First-principles data

DFT-r2SCAN run on CdTe (F-43m) with Sb on 6.25% of the Te sites (9.0×10²⁰ cm⁻³), periodic array of neutral dopants, at the undoped r2SCAN+rVV10 lattice, no spin-orbit coupling (remark: the same calculation in HSE06 missed its lab check; the mass is rough, as the band is strongly mixed) finished: optical effective mass of the holes = 0.617 m_e, unscreened plasma energy = 1.42 eV